hcp Sc (P63/mmc), (10-10) surface, 8.6 Å film by SevenNet-l3i5 (machine-learned potential) -> surface energy 1.24 J/m²